At the DFT-PBEsol level, Zr substituting for Y in YCu3Al2 (space group Cmcm) (1 in 4) shows a substitution energy E_sub of 0.54 eV.
According to DFT-r2SCAN, CaAl2Te4 (space group #125) has a volume per atom of 32.1 Å³/atom.